Computed values

With LAK on r2SCAN geometries, we obtain for Ca-doped InAs (F-43m, 2.8×10²⁰ cm⁻³, 1.56% of In sites substituted) (periodic array of neutral dopants, at the undoped r2SCAN+rVV10 lattice, no spin-orbit coupling) (remark: the same calculation in HSE06 missed its lab check) a Burstein–Moss shift of the undoped host at the same hole concentration in the rigid-band approximation of 0.239 eV, an optical mass m_opt of the pristine host in the rigid-band approximation (RBA) at equivalent hole doping of 0.482 mₑ and an unscreened plasma frequency ħω_p (rigid-band model of the undoped host, same hole density) of 0.891 eV.

With TASK on r2SCAN geometries, we obtain for wurtzite CdSe (P63mc) with Al on 2.78% of the Cd sites (4.9×10²⁰ cm⁻³) (periodic array of neutral dopants, at the undoped r2SCAN+rVV10 lattice, no spin-orbit coupling) (remark: the same calculation in HSE06 missed its lab check) a band-filling shift of the absorption edge for as many electrons in the rigid bands of the dopant-free host of 1.101 eV, an optical effective mass m*_opt from rigidly filling the undoped host's conduction band with as many electrons of 0.341 mₑ and an unscreened plasma frequency ħω_p (rigid-band model of the undoped host, same electron density) of 1.41 eV.

With TASK on r2SCAN geometries, we obtain for Ta-doped InGaZnO4 (R3m, 11.1% of Ga sites substituted, 1.4×10²¹ cm⁻³) (crystal with Ga and Zn in separate layers, periodic array of neutral dopants, at the undoped r2SCAN lattice, site symmetry m, no spin-orbit coupling) (remark: the same calculation in HSE06 missed its lab check; another form is close in energy, and other methods may prefer it) a band-filling shift of the absorption edge for as many electrons in the rigid bands of the dopant-free host of 1.798 eV, an optical effective mass m*_opt from rigidly filling the undoped host's conduction band with as many electrons of 0.639 mₑ and an unscreened plasma frequency ħω_p (rigid-band model of the undoped host, same electron density) of 2.43 eV.

Calculations on F-43m InAs with [Sn_As] = 1.1×10²¹ cm⁻³ (6.25% of As sites) (periodic array of neutral dopants, at the undoped r2SCAN+rVV10 lattice, no spin-orbit coupling) with HSE06 on r2SCAN geometries (remark: this method missed its lab check) yield a Burstein–Moss shift of the undoped host at the same hole concentration in the rigid-band approximation of 0.592 eV, an optical mass m_opt of the pristine host in the rigid-band approximation (RBA) at equivalent hole doping of 0.477 mₑ and an unscreened plasma frequency ħω_p (rigid-band model of the undoped host, same hole density) of 1.79 eV.